Computed values

1. MgS5Sn4 [R-3m], cell parameters taken from Pb4MgS5: MACE-MPA-0 (machine-learned potential) lowest optical phonon frequency at Γ (imaginary shown as negative) -71.20 cm⁻¹
2. C54 titanium digermanide, +1% (001) biaxial strain: HSE03 lowest optical phonon frequency at Γ (imaginary shown as negative) 89.78 cm⁻¹